- orthorhombic Pt₄NiAl₅ (space group Cmmm): r2SCAN+rVV10 calculated energy band gap 0.00 eV
- monoclinic Si₄C (space group C2/m): SCAN electronic density of states near the Fermi level (within about 0.4 eV) 0.113 states/eV per atom
- orthorhombic molybdenum diphosphide (MoP₂) (space group Cmc2₁): HISS electronic density of states near the Fermi level (within about 0.4 eV) 0.112 states/eV per atom
- orthorhombic Rb₂CdFCl₃ (space group Immm), (100) facet, 11.1 Å thick layer: HSE12s calculated energy band gap 4.77 eV
- tetragonal SrCa₂YPd (space group P4/mmm), V_Ca× center (site 2 of 2), 30-atom supercell, elemental reference states: HSE06 (remark: doubtful: it includes the strain energy of another functional's geometry) ΔEf 1.15 eV
- MnFe6Pt3Ni4 (space group P4mm), Co substituting for Fe (site 4 of 6), 8.33% Co: PBEsol electronic density of states near the Fermi level (within about 0.4 eV) 0.885 states/eV per atom, spin polarization near the Fermi level -34.94 %, net magnetic moment of the simulation cell (spin only) 45.87 μ_B, largest atomic spin magnetic moment 3.244 μ_B
- InGaSSe2 (space group R3m), sheet, 3 layers: r2SCAN+D3(BJ) (remark: doubtful) WF 3.56 eV
- orthorhombic Mg₃WN₄ (space group Pmn2₁), vanadium-on-tungsten substitution, on 1 of 4 sublattice sites: DD-r2SCANH calculated widest DOS gap near the Fermi level EF 3.383 eV, calculated gap between the highest occupied and lowest unoccupied levels 1.520 eV, net magnetic moment of the simulation cell (spin only) 1 μ_B, largest atomic spin magnetic moment 0.287 μ_B
- monoclinic CuC₄N₂H₄Cl₂ (space group C2/m), 2D form, 3 layers thick: rVV10 (remark: doubtful) electron band mass 7.10 m_0
- α-cobalt (space group P6₃/mmc), Be_Co center, on 1 of 36 sublattice sites: r2SCAN+rVV10 electronic density of states near the Fermi level (within about 0.4 eV) 0.840 states/eV per atom, spin polarization near the Fermi level -65.97 %, largest atomic spin magnetic moment 1.849 μ_B
- tetragonal Mn₃Pd₁₂Sb (space group P4/mmm), V_Pd× center (site 1 of 5), 32-atom supercell: BEEF-vdW electronic density of states near the Fermi level (within about 0.4 eV) 0.740 states/eV per atom, spin polarization near the Fermi level 2.63 %, net magnetic moment of the simulation cell (spin only) 27.53 μ_B, largest atomic spin magnetic moment 3.981 μ_B
- Sc8CAs3S3 (space group R-3m), Ge substituting for As, 1 in 6: HSE06 (remark: doubtful: it includes the strain energy of another functional's geometry) substitution energy E_sub 1.48 eV